Task: estimate the r2SCAN+rVV10 result for CsRbEu$_2$Sb$_2$ (P4mm, #99).
Answer: Eu local moment 6.92 μB

Q: What does r2SCAN give for RuNi<sub>3</sub>La<sub>4</sub>Si<sub>4</sub> (P-4m2)?
A: The plasma energy is 2.29 eV, the √⟨v_F²⟩ is 2.63 ×10⁵ m/s, the ρλ is 27.1 ×10⁻¹⁶ Ω m², the lowest free-carrier plasma energy is 1.76 eV, the Drude plasma energy (maximum over directions) is 2.51 eV and the product of resistivity and electron mean free path along the most favourable axis is 22.0 ×10⁻¹⁶ Ω m².

Q: What does r2SCAN+U give for WNiMg<sub>2</sub>O<sub>6</sub> (P2<sub>1</sub>/c)?
A: The E<sub>hull</sub> is 85 meV atom⁻¹ and the calculated density is 6.34 g/cc.

Task: estimate the r2SCAN result for RhRb<sub>2</sub>F<sub>6</sub> (P-3m1) (remark: elastically unstable).
Answer: calculated density 4.45 g/cc

Q: What does r2SCAN give for ErNi2Si2 (I4/mmm)?
A: The average Bader volume of Er is 14.7 Å3, the average Bader volume of Ni is 13.7 Å3 and the average Bader volume of Si is 15.2 Å3.

Q: What does r2SCAN give for Sr3YAg4 (P4/mmm)?
A: The Sr-4d N(E<sub>F</sub>) per eV per Sr atom is 1.08, the Y-4d N(E<sub>F</sub>) per eV per Y atom is 1.22 and the Ag-4d N(E<sub>F</sub>) per eV per Ag atom is 0.049.

Q: What does r2SCAN+rVV10 shifted to the HSE06 gap give for SiN<sub>2</sub>H<sub>6</sub>F<sub>4</sub> (P2<sub>1</sub>/c)?
A: The direct absorption edge (α = 1 μm⁻¹) is 8.90 eV, the computed optical absorption onset relative to E<sub>g</sub> is 0.03 eV, the direct absorption edge (α = 10 μm⁻¹) is 10.07 eV, the direct absorption coefficient at 589 nm is 0.00 per μm and the maximum theoretical PV efficiency for a 0.5-micrometer-thick absorber (direct absorption only) is 0.0 %.

Q: What does HSE06 give for In12Ga4Ir2O15 (Pnn2)?
A: The computed E<sub>g</sub>^dir is 2.41 eV, the computed E<sub>gap</sub> with SO coupling is 2.38 eV and the computed minimum direct band gap with spin-orbit coupling is 2.38 eV.

Q: What does HSE06 give for CrLuF<sub>6</sub> (Fm-3m)?
A: The maximum absolute site-projected moment within Cr spheres is 2.43 μB.

Task: estimate the r2SCAN+rVV10 result for GdRb<sub>2</sub>Cl<sub>5</sub> (Pnma).
Answer: DOS-weighted average of E − E<sub>VBM</sub> over occupied Cl 3p states -1.07 eV

Task: estimate the r2SCAN result for Pd<sub>8</sub>SbSe<sub>2</sub> (C2/m).
Answer: N(E<sub>F</sub>) with SOC 0.45 per eV per atom

Task: estimate the r2SCAN result for Y2CuB2 (Cmmm).
Answer: V<sub>zz</sub>(Y) 6.57 ×10²¹ V/m², asymmetry parameter of the electric field gradient at Y 0.24, V<sub>zz</sub>(Cu) -0.63 ×10²¹ V/m², asymmetry parameter of the electric field gradient at Cu 0.47, magnitude of e²qQ/h at the Cu site 3.35 MHz and position of the highest-frequency peak in the copper NQR spectrum 1.73 MHz

Task: estimate the r2SCAN result for HgNbZrC (P-3m1).
Answer: Re ε<sub>r</sub> at 633 nm wavelength 0.05 and imaginary permittivity ε″ at 633 nm 20

Task: estimate the r2SCAN + spin-orbit coupling result for IrVTi<sub>3</sub> (Pm-3m).
Answer: spin part of the magnetisation 0.19 T

Task: estimate the r2SCAN result for Pd2NiGa (Fmmm).
Answer: shear elastic modulus 56.1 GPa, elastic modulus 152 GPa, Poisson's ratio (μ) 0.36, calculated density 10.5 g/cc, bulk modulus 176 GPa and A^U 0.61

Q: What does r2SCAN give for Zn<sub>5</sub>Au<sub>4</sub>Ta (P4/mmm)?
A: The Ta-5d N(E<sub>F</sub>) per eV per Ta atom is 0.77, the Au-5d N(E<sub>F</sub>) per eV per Au atom is 0.062 and the Zn-3d N(E<sub>F</sub>) per eV per Zn atom is 0.007.

Q: What does r2SCAN give for MgCu6Al6 (Immm)?
A: The atomic volume is 13.9 Å³ per atom.

Task: estimate the r2SCAN+rVV10 result for C<sub>12</sub>H<sub>16</sub>CaK<sub>2</sub>N<sub>12</sub>O<sub>16</sub> (C2/m).
Answer: magnitude of e²qQ/h at the Ca site 1.80 MHz and position of the highest-frequency peak in the calcium NQR spectrum 0.385 MHz

Q: What does r2SCAN+rVV10 give for TiTe<sub>5</sub> (Cmcm)?
A: The N(E<sub>F</sub>) with SOC is 0.10 per eV per atom.

Q: What does r2SCAN+U+rVV10 give for CoRe2O8·4H2O (P-1)?
A: The average electron effective mass is 5.90 m0.

Task: estimate the r2SCAN result for CoRh5Al4 (P4/mmm).
Answer: compression modulus 214 GPa

Task: estimate the r2SCAN+U result for MnIn2O5 (Pnma).
Answer: hole eff. mass (b direction) 0.32 m0 and c-axis hole mass m<sub>h</sub>,c 17 m0

Q: What does r2SCAN give for Pd6GaAl5 (Immm)?
A: The formation energy per atom is -0.84 eV per atom.

Task: estimate the r2SCAN+rVV10 result for Ba5Se4S (Immm).
Answer: electron effective mass along the b axis 0.41 m0, electron effective mass m<sub>e</sub>* along the a direction 0.43 m0 and electron effective mass along the c axis 0.47 m0